atomic H adsorbed on hydroxylated α-Al2O3(0001), with 15.3 bridging OH per nm², coverage 0.73 per nm² by r2SCAN+rVV10 -> net charge of the adsorbed species by Bader partitioning -0.06 e, ΔE_vac on adsorption 0.17 eV, adsorbate spin magnetic moment from Hirshfeld partitioning (absolute value) 0.73 Bohr magnetons
zinc-blende GaAs (F4̄3m), V_Ga-B_Ga associate, charge -3, Cs symmetry by RPBE at r2SCAN's lattice -> average distance between the defect B and its 4 neighbouring As atoms in a supercell of 64 lattice sites sampled at a single k-point 2.163 Å
the reaction CHCHCHCH* + O* → CHCHCHC* + OH* on Ru(0001) by harmonic transition-state theory on optB88-vdW//rev-vdW-DF2 (remark: the same calculation in rev-vdW-DF2 missed its lab check on barriers) -> log10 of the forward rate constant in site⁻¹ s⁻¹ at 200 °C and unit coverages -1.7, log10 of the forward rate constant in site⁻¹ s⁻¹ at 300 °C and unit coverages 1.0, log10 of the forward rate constant in site⁻¹ s⁻¹ at 400 °C and unit coverages 2.8, log10 of the reverse reaction rate per site in s⁻¹ at unit coverages and 300 °C 3.7
isolated neutral P–Sc atom pair, lowest electronic state found, spin-unrestricted by scalar-relativistic r2SCAN -> Nα − Nβ at R = 0.15 Å 2, Nα − Nβ at R = 0.2 Å 2, Nα − Nβ at R = 0.25 Å 2, Nα − Nβ at R = 0.3 Å 2, Nα − Nβ at R = 0.35 Å 2, Nα − Nβ at R = 0.4 Å 2
α-AlF3 (R-3c), Ta on Al's site by r²SCAN (remark: the spin is unsure) -> N_unpaired (q = +2) 0.0, N_unpaired (q = +1) 1, N_unpaired (q = 0) 2, N_unpaired (q = -1) 1, N_unpaired (q = -2) 2, local magnetic moment on the Ta atom in charge state +1, within its PAW sphere 0.79 Bohr magnetons
organosilicate glass (SiCOH) with one methyl group to each Si (modelled as Si22C22O33H66), reaction Si-CH3 + H2O → Si-OH + CH4 of one molecule with one Si-CH3 bond, at one 1.83 Å bond picked for a low product, with the attacked Si bonded to 3 O and 1 C, and the leaving C to 3 H and 1 Si at angles of 108°, 111° and 113° to the bond, with the molecule beside it, before it reacts by r2SCAN+rVV10 (remark: the glass is a bond-switching model) -> distance between the attacked Si and the leaving C 1.83 Å, Si–O_mol distance at the attacked Si 3.82 Å, distance between the O of the molecule and the transferred H 0.97 Å, C···H distance (leaving atom to transferred atom) 4.06 Å
one C dopant at a first-layer W lattice site of the W(100) slab, C relaxes off the site by RPBE on rescaled rev-vdW-DF2 geometries (remark: the same calculation in rev-vdW-DF2 missed its lab check on pure metals; metastable, as the impurity lies lower away from the site) -> formation energy of substitutional C at the W site with respect to CH₄(g) − 2 H₂(g) and W(s) 1.19 eV, energy of the impurity at this site relative to the same kind of site 4.6 Å deep (negative means more stable here) -3.20 eV
rutile TiO₂ (P4₂/mnm), Na_Ti by DD-RSH-CAM (remark: a further charge may be stable) -> highest stable charge state 1 e, lower end of the stable charge-state range -3 e
gaseous SiCl2I, name: dichloroiodosilyl radical by ωB97X-D3(BJ) -> harmonic vibrational frequency of mode 1 of 6 (ascending order) 120 cm⁻¹, harmonic vibrational frequency of mode 2 of 6 (ascending order) 135 cm⁻¹, harmonic vibrational frequency of mode 3 of 6 (ascending order) 209 cm⁻¹, harmonic vibrational frequency of mode 4 of 6 (ascending order) 371 cm⁻¹, harmonic vibrational frequency of mode 5 of 6 (ascending order) 545 cm⁻¹, harmonic vibrational frequency of mode 6 of 6 (ascending order) 592 cm⁻¹
gaseous ZnHI, name: hydridoiodozinc by r2SCAN-D4//ωB97X-D3(BJ) (remark: not checked against measurements; probably a little low, as the bonds to iodine come out too short) -> VDE of the anion 1.62 eV
α-cristobalite SiO2(101) with 4.9 Si-CH3 per nm², band of the Si-C stretch of CH3 bonded to Si (mixed with the motion of the slab's own bonds; 8 modes per cell), 1.6 nm² cell by rev-vdW-DF2 -> mean length of the bonds involved in the stretch 1.854 Å
electron-impact fragmentation of Ca(O₂CH)₂ gas into the positive ion Ca(O₂CH)⁺ and the negative ion O₂CH⁻ by CCSD(T)//ωB97X-D3(BJ) (remark: not checked against measurements) -> thermochemical threshold Eth(0 K) 7.87 eV
an O vacancy in amorphous In-Ga-Zn oxide (In:Ga:Zn = 2:1:3), mean over 4 sites with 2 In + 2 Zn around the O site, Fermi level at the conduction band minimum, against ½O2 by HSE (remark: a learned potential made the glass; not checked against measurements; some of its traps are shallow in r2SCAN, and may ionise in a larger cell) -> E^f (q = 0) 3.25 eV
In-Ga-Zn oxide (amorphous, 4:1:1 metal atomic ratio), In atom (with a share of the trapped electrons; neighbours O at 2.07, 2.21, 2.21, 2.38 and 2.42 Å; nearest metal Ga at 2.86 Å; 1.81 Å from the defect) at an O vacancy holding one H (charge -1; as H on metal; the missing O was bonded to 4 In; nearest metals Ga at 1.7 Å, In at 1.7 Å, In at 1.8 Å, In at 3.2 Å and Zn at 3.6 Å) by LAK ΔSCF on r2SCAN geometries (remark: not checked against measurements; a learned potential made the glass; it may ionize in a larger cell; metals trap two of the electrons, and in HSE06 such forms are almost never as stable as charge +1; without the cell's charged background, about 0.2 eV higher per unit of positive charge) -> In 3d binding energy relative to the average for indium in the defect-free film -0.14 eV
a-InGaZnO₄ (low density, 5.24 g/cc), O atom (bonded to 1 Ga and 3 Zn; 4.00 Å from the defect) at interstitial H (charge -1; as H on metal; nearest metals Ga at 1.6 Å, Ga at 1.8 Å, Ga at 2.6 Å, Zn at 2.7 Å and Zn at 3.4 Å) by r²SCAN (remark: such values missed their lab check; a learned potential made the glass; usually not the lowest form at this charge) -> NQCC C_Q for ¹⁷O 2.42 MHz, EFG asymmetry parameter η 0.45
glassy In₂O₃, O atom (bonded to 4 In; 2.81 Å from the defect) at an O vacancy holding one H (charge +1; as H on metal; the missing O was bonded to 4 In; nearest metals In at 2.2 Å, In at 2.2 Å, In at 2.4 Å, In at 2.6 Å and In at 3.6 Å) by HSE06 on r2SCAN geometries (remark: such values missed their lab check; a learned potential made the glass; includes a lasting rearrangement of the glass) -> NQCC C_Q for ¹⁷O -1.85 MHz
NH₂/NH-terminated amorphous Si₃N₄ (4.3 NH₂/nm², 4.3 NH/nm²), reaction NMe3 → C3H9N* (in which the surface's N-Si bond parts; NMe3 = trimethylamine), 1.16 nm² cell, gas at 10 Pa by transition-state theory on r2SCAN+rVV10 (remark: this method missed its lab check on sticking probabilities; its edge-sharing tetrahedra may be unusually reactive; one patch of a glass that a learned potential made; other bonds change too; the slab has a lower form) -> log10 of the reverse rate constant in s⁻¹ at 250 °C 2.0
AlH₂I adsorbate on the Al/Sc-terminated Al₃Sc(111) facet by detailed balance with unit sticking on rev-vdW-DF2 (remark: this method missed its lab check on binding energies; some starts fell apart, so it may be short-lived) -> log10(kd/s⁻¹) for desorption at 200 °C -3.0, log10(kd/s⁻¹) for desorption at 300 °C 0.4, log10(kd/s⁻¹) for desorption at 400 °C 2.7
Ba-site-substituted BaTiO₃ in the perovskite structure (2 Ca per 8 f.u.), one quasi-random cell, stress-free, space group P4mm, pseudocubic axes a ≤ b ≤ c by LDA (remark: the same calculation in r2SCAN+rVV10 missed its lab check; the perovskite cell's tilts and polarity may come from its cation order; the cell is polar, so this may be a frozen ferroelectric's response) -> soft-mode frequency along the a axis 84 cm⁻¹, ω_soft (E ∥ b) 84 cm⁻¹, wavenumber of the soft transverse optical phonon polarised along c 171 cm⁻¹, relative contribution of the soft mode to the lattice dielectric constant along a 0.92, fractional soft-mode contribution to ε_ion along b 0.92, relative weight of the soft mode in the phonon part of the permittivity (E ∥ c) 0.34
clean Ir(111) surface, C atom (in CH3Ga; bonded to 3 H and Ga) of reacted GaMe3 (split into CH3Ga (on Ir) and 2 × CH3 (on Ir)), coverage 0.98 per nm² by r2SCAN on r2SCAN+rVV10 geometries (remark: other products may be lower) -> C Bader charge (ground state) -0.42 e, q_Bader(C) with the core hole (hole charge included) -1.20 e, extra electrons in the adsorbate's Bader volumes with the core hole relative to the ground state (overestimate of charge transfer) 0.79
Si(111), with one H on each top Si atom, reaction Si-H* + Si2Cl6 → Si-Si(SiCl3)Cl2* + HCl (ligand exchange on a hydrogen-ended surface; SiCl3 = trichlorosilyl), 1.15 nm² cell by HSE06-D3(BJ)//r2SCAN+rVV10 with a ωB97M-V cluster correction (remark: not checked against measurements) -> E_ads before reaction (negative = bound) -0.46 eV, reaction energy with reactants and products at infinite separation 0.38 eV, pre-desorption reaction energy E_rxn (vs. separated reactants) 0.16 eV, volatile by-product desorption energy 0.22 eV
reaction Al(N(CH3)2)(Cp)* → Al(Cp)* + N(CH3)2* on Al-terminated γ-TiAl(110) by optB88-vdW//rev-vdW-DF2 (remark: this method puts whole depositions too far uphill) -> energy of reaction with all species adsorbed separately 0.32 eV
isolated neutral Ru–W atom pair, lowest electronic state found, head-on collision, by centre-of-mass energy by scalar-relativistic LDA (remark: not checked against measurements; lacks spin-orbit coupling, which matters here) -> r_min(E = 1 eV) 1.592 Å, r_min(E = 3 eV) 1.559 Å, r_min(E = 10 eV) 1.477 Å, r_min(E = 30 eV) 1.344 Å, r_min(E = 100 eV) 1.144 Å
polar orthorhombic (Pca21) Hf0.5Zr0.5O2 with Gd on 3.12% of the cation sites, Ga on 3.12% of the cation sites and compensating vacancies on 1.56% of the O sites, stress-free, one quasi-random Hf15Zr15GdGaO63 cell, uniform polarization reversal with oxygen crossing the cation planes, through Pbcm by HSE06 on r2SCAN+rVV10 geometries (remark: 4f levels left out) -> calculated VBM–CBM gap (at the transition state) 4.96 eV